Calculated properties

rhombohedral CsLa2H2S2(0001) surface (#166), another cut by r2SCAN => surface energy per unit area 0.7 J/m2
tetragonal EuPd2PtP (europium palladium platinum phosphide) (#129) by r2SCAN => cell volume per atom 18 Å^3/atom
tetragonal intermetallic HfHg(110) surface (#123) by r²SCAN+rVV10 => surface energy per unit area 1.7 J/m2
hexagonal BaAlSi (barium aluminum silicide) (#194), (10-11) slab by PBE => surface energy per unit area 0.8 J/m2